When those unreacted O-H bonds that were held in place (5 per cell) around the step O-H* + BCl3 → O-BCl2* + HCl on α-cristobalite SiO₂(101) slab bearing 4.9 single silanols (≡Si-OH) per square nanometer of surface (1.6 nm² cell) is calculated with finite-field PBEsol (remark: not checked against measurements; each bond is taken as a local mode), the summed IR stretch intensity (before the step, E ⊥ surface) is 35 km/mol.